Relaxed structures from a DFT study of the aqueous equilibrium [Hg(CH3N5)(OH)(H2O)2]⁺ + CH2N5⁻ ⇌ [Hg(CH2N5)2(H2O)3]; ligand, in any protonation state: 5-aminotetrazolate

They can include metastable forms and fragments. Learned potentials proposed many of the starting structures.

A dissolved species (2 C, 8 H, 1 Hg, 10 N and 2 O atoms, singlet), relaxed in B3LYP-D4 in a continuum of water:
23
pbc="F F F"
Hg 0.442 0.441 0.054
N 0.53 3.011 -2.448
C -0.663 2.51 -2.041
N -0.831 1.535 -1.122
N -2.168 1.289 -1.052
N -2.754 2.074 -1.885
N -1.861 2.854 -2.526
H 0.501 3.892 -2.954
H 1.327 2.893 -1.827
N 0.388 -2.528 1.826
C 1.523 -1.778 1.902
N 1.715 -0.593 1.276
N 2.987 -0.201 1.547
N 3.519 -1.109 2.287
N 2.647 -2.111 2.538
H 0.333 -3.291 2.496
H -0.488 -2.016 1.702
O 0.04 -1.898 -1.295
O -1.92 -0.512 1.179
H -0.891 -1.906 -1.569
H 0.084 -2.541 -0.567
H -2.36 0.014 0.478
H -2.101 -0.03 2.001

A dissolved species (2 C, 6 H, 1 Hg, 10 N and 1 O atoms, singlet), relaxed in B3LYP-D4 in a continuum of water:
20
pbc="F F F"
Hg -0.309 -0.171 -0.08
N 2.365 1.401 -1.714
C 1.382 0.84 -2.478
N 0.307 0.173 -1.998
N -0.46 -0.165 -3.069
N 0.128 0.286 -4.12
N 1.281 0.917 -3.805
H 3.175 1.721 -2.241
H 2.619 0.891 -0.869
N -1.721 -2.917 1.642
C -1.524 -1.752 2.31
N -0.967 -0.632 1.793
N -0.896 0.28 2.803
N -1.383 -0.277 3.854
N -1.789 -1.54 3.601
H -1.766 -2.879 0.627
H -2.358 -3.58 2.076
O 0.27 2.396 0.436
H 1.054 2.559 -0.117
H 0.591 2.449 1.349

A dissolved species (2 C, 4 H, 1 Hg and 10 N atoms, singlet), relaxed in B3LYP-D4 in a continuum of water:
17
pbc="F F F"
Hg -0.634 0.343 0.015
N 0.204 -2.086 2.433
C -1.014 -2.137 1.842
N -1.484 -1.258 0.922
N -2.764 -1.631 0.63
N -3.028 -2.667 1.342
N -1.975 -3.022 2.111
H 0.502 -2.925 2.924
H 0.945 -1.574 1.961
N 1.778 1.019 -2.472
C 1.166 2.053 -1.845
N 0.207 1.947 -0.893
N -0.18 3.216 -0.572
N 0.511 4.018 -1.297
N 1.363 3.348 -2.104
H 1.778 0.113 -2.011
H 2.625 1.243 -2.987

A dissolved species (2 C, 6 H, 1 Hg, 10 N and 1 O atoms, singlet), relaxed in B3LYP-D4 in a continuum of water:
20
pbc="F F F"
Hg 1.437 -0.833 0.591
N 1.63 2.17 -1.779
C 0.366 1.922 -1.425
N -0.05 0.947 -0.603
N -1.393 1.039 -0.545
N -1.832 1.999 -1.269
N -0.746 2.572 -1.838
H 1.859 3.011 -2.298
H 2.361 1.649 -1.281
N -2.055 -1.112 1.49
C -1.225 -2.177 1.625
N 0.098 -2.206 1.335
N 0.55 -3.446 1.68
N -0.45 -4.106 2.148
N -1.576 -3.364 2.134
H -3.044 -1.326 1.582
H -1.839 -0.398 0.788
O 2.947 0.356 -0.04
H 3.795 -0.066 0.169
H -0.835 3.37 -2.466

A dissolved species with 12 outer waters (2 C, 32 H, 1 Hg, 10 N and 14 O atoms, singlet), relaxed in B3LYP-D4 in a continuum of water:
59
pbc="F F F"
Hg 0.148 0.74 0.849
N 1.653 3.042 -1.361
C 0.423 2.581 -1.653
N -0.358 1.829 -0.839
N -1.526 1.627 -1.492
N -1.451 2.228 -2.626
N -0.264 2.833 -2.778
H 2.189 3.43 -2.132
H 2.192 2.609 -0.599
N -0.332 -1.87 3.233
C 0.779 -1.11 3.321
N 1.078 -0.062 2.518
N 2.303 0.385 2.897
N 2.712 -0.349 3.867
N 1.796 -1.29 4.175
H -0.535 -2.478 4.02
H -1.128 -1.475 2.719
O 0.045 -1.409 -0.728
O -2.077 -0.367 1.518
H -0.921 -1.585 -0.834
H 0.415 -2.201 -0.309
H -2.396 -0.836 0.713
H -2.803 0.25 1.782
O -4.452 -0.505 -2.459
H -4.109 0.059 -3.201
H -5.163 -1.044 -2.837
O 3.76 -0.443 -0.907
H 3.036 -0.418 -1.575
H 3.53 -1.192 -0.308
O -4.111 1.38 2.055
H -4.295 1.471 1.083
H -4.899 0.955 2.427
O -4.263 1.618 -0.636
H -3.3 1.619 -0.834
H -4.584 0.855 -1.16
O -2.669 -1.744 -0.81
H -3.294 -1.321 -1.452
H -2.985 -2.652 -0.693
O 4.781 -2.399 3.067
H 4.303 -2.984 3.698
H 4.515 -1.508 3.359
O 1.614 -0.347 -2.691
H 0.979 -0.773 -2.068
H 1.706 -0.972 -3.425
O 3.408 1.803 0.622
H 3.123 1.448 1.49
H 3.572 0.994 0.075
O 0.415 4.31 -5.049
H 0.145 5.222 -4.864
H 0.169 3.805 -4.231
O 3.159 -2.541 0.817
H 2.256 -2.477 1.162
H 3.739 -2.504 1.617
O 3.076 -3.649 4.916
H 2.575 -4.402 4.567
H 2.502 -2.857 4.745
O -3.405 1.169 -4.338
H -4.046 1.841 -4.617
H -2.729 1.661 -3.807

A dissolved species with 12 outer waters (2 C, 28 H, 1 Hg, 10 N and 12 O atoms, singlet), relaxed in B3LYP-D4 in a continuum of water:
53
pbc="F F F"
Hg -0.333 1.904 0.81
N -0.198 0.165 3.91
C -1.111 -0.199 2.988
N -1.338 0.428 1.808
N -2.35 -0.236 1.194
N -2.709 -1.194 1.971
N -1.976 -1.219 3.098
H -0.043 -0.498 4.664
H 0.633 0.682 3.589
N 1.97 1.882 -1.735
C 1.642 3.1 -1.218
N 0.797 3.291 -0.181
N 0.669 4.63 -0.003
N 1.397 5.208 -0.891
N 2.021 4.297 -1.669
H 2.083 1.14 -1.029
H 2.735 1.902 -2.423
O 0.761 -2.163 0.31
H 0.383 -2.625 1.096
H -0.003 -1.914 -0.259
O 3.833 4.734 -3.698
H 4.592 5.211 -3.33
H 3.182 4.657 -2.946
O -3.898 -3.423 0.802
H -4.831 -3.535 1.042
H -3.587 -2.604 1.271
O 2.363 -0.021 0.509
H 1.767 -0.82 0.486
H 3.255 -0.367 0.36
O -0.622 0.928 -2.813
H -0.799 0.068 -2.366
H 0.281 1.188 -2.531
O -3.053 -3.349 -1.823
H -3.782 -3.099 -2.411
H -3.453 -3.389 -0.92
O -2.225 2.254 -1.023
H -1.703 1.823 -1.748
H -2.906 1.604 -0.789
O 2.188 1.458 2.818
H 2.953 1.293 3.388
H 2.33 0.891 2.02
O -0.252 -3.528 2.515
H -0.86 -2.877 2.917
H -0.851 -4.219 2.142
O -2.015 -5.345 1.393
H -2.362 -5.977 2.039
H -2.763 -4.727 1.208
O -1.326 -1.285 -1.307
H -1.822 -0.83 -0.596
H -1.924 -2.022 -1.587
O 4.131 1.995 -3.801
H 4.137 2.984 -3.811
H 4.993 1.744 -3.438

A dissolved species with 12 outer waters (2 C, 34 H, 1 Hg, 10 N and 15 O atoms, singlet), relaxed in B3LYP-D4 in a continuum of water:
62
pbc="F F F"
Hg 0.743 0.251 0.046
N 2.106 1.871 -2.82
C 0.777 2.034 -2.553
N 0.128 1.487 -1.505
N -1.17 1.834 -1.625
N -1.294 2.543 -2.692
N -0.109 2.692 -3.307
H 2.491 2.566 -3.458
H 2.688 1.699 -1.988
N 0.462 -2.978 1.477
C 1.012 -1.994 2.215
N 1.184 -0.713 1.827
N 1.804 -0.076 2.854
N 1.997 -0.92 3.799
N 1.527 -2.138 3.449
H 0.215 -3.831 1.971
H -0.146 -2.706 0.701
O 1.827 -1.727 -1.355
O -1.243 -1.559 -0.421
H 1.952 -1.457 -2.301
H 1.206 -2.47 -1.367
H -1.592 -1.422 -1.314
H -1.927 -1.197 0.204
O 3.347 1.161 -0.271
H 3.736 0.283 -0.049
H 3.326 1.665 0.575
O -2.772 2.107 0.742
H -3.674 2.189 0.348
H -2.198 2.012 -0.051
O 4.164 -1.466 0.098
H 3.344 -1.726 -0.377
H 4.152 -1.967 0.944
O -0.582 -3.14 5.011
H 0.269 -2.929 4.557
H -0.826 -4.021 4.687
O -5.192 2.085 -0.607
H -5.273 1.107 -0.541
H -4.835 2.273 -1.505
O 2.189 -0.806 -3.883
H 2.246 0.149 -3.647
H 3.061 -1.029 -4.244
O -2.026 -1.023 3.944
H -1.565 -1.82 4.301
H -2.704 -0.812 4.603
O 4.245 -2.976 2.487
H 3.386 -2.955 2.949
H 4.389 -3.911 2.278
O 2.989 2.4 2.192
H 2.58 1.581 2.563
H 3.784 2.549 2.726
O -2.939 -0.533 1.39
H -2.629 -0.75 2.301
H -2.83 0.447 1.274
O 0.334 4.208 -5.627
H 0.163 3.653 -4.825
H 0.191 3.608 -6.374
O -4.095 2.777 -3.102
H -3.111 2.809 -3.044
H -4.362 3.679 -3.334
O -5.296 -0.665 -0.048
H -4.484 -0.73 0.509
H -5.141 -1.27 -0.789
